DFT results

| crystal | space group | method | result |
|---|---|---|---|
| RbMnC3N3 | No. 14 | r2SCAN | magnetisation μ0M 0.17 T |
| In2CeTlI6 | No. 146 | r²SCAN+U | magnetisation μ0M 0.024 T |
| PuCu2Sr2S5 | No. 12 | r2SCAN | magnetisation μ0M 0.22 T |
| LiCe2AgO2Te2 | P-4m2 | r2SCAN | magnetisation μ0M 0.14 T |
| HfAg2F7 | No. 15 | r2SCAN | magnetisation μ0M 0.098 T |
| GaCr3VSe8 | R3m | r2SCAN | magnetisation μ0M 0.42 T; Fermi-level spin polarization 99 % |
| CaCr3O13P3 | No. 11 | r²SCAN+U | magnetisation μ0M 0.15 T |
| FeNiCl5 | No. 15 | r²SCAN+U+rVV10 | magnetisation μ0M 0.21 T |
| Na2MnAsO7C | No. 11 | r²SCAN+U | magnetisation μ0M 0.29 T |
| Zn2CuNi9 | No. 123 | r2SCAN | magnetisation μ0M 0.41 T; Fermi-level spin polarization -44 % |
| Y9Mg4Ir | P63/mmc | r2SCAN | magnetisation μ0M 0.032 T; Fermi-level spin polarization -23 % |
| Ba6Sb2PS | P21/c | r²SCAN+rVV10 | magnetisation μ0M 0.028 T; Fermi-level spin polarization 96 % |
| Ir6La4O19 | No. 197 | r2SCAN | magnetisation μ0M 0.063 T |
| KY3F10-type Yb3KF10 | - | r2SCAN | magnetisation μ0M 0.19 T |
| Fe2Mn3 | No. 213 | r2SCAN | magnetisation μ0M 1.34 T; Fermi-level spin polarization -28 % |
| Sr5C4S | No. 8 | r²SCAN+rVV10 | magnetisation μ0M 0.035 T; Fermi-level spin polarization -23 % |
| ordered Zr0.5Ti2.5Co2 | No. 123 | r2SCAN | magnetisation μ0M 0.28 T; Fermi-level spin polarization 41 % |
| PuGaNa2Br6 | No. 146 | r²SCAN+rVV10 | magnetisation μ0M 0.18 T |
| PuMnAg2O6 | No. 2 | r²SCAN+U | magnetisation μ0M 0.47 T |
| ScNi9Sn2 | P4/mmm | r2SCAN | magnetisation μ0M 0.072 T; Fermi-level spin polarization -58 % |
| ZnPd2Hf3 | No. 99 | r2SCAN | magnetisation μ0M 0.061 T; Fermi-level spin polarization -11 % |
| OsBiCaO6 | No. 163 | r2SCAN | magnetisation μ0M 0.093 T; Fermi-level spin polarization 100 % |
| CsO2 | C2/m | r2SCAN | magnetisation μ0M 0.17 T |
| Co5Ge | No. 65 | r2SCAN | magnetisation μ0M 1.46 T; Fermi-level spin polarization -44 % |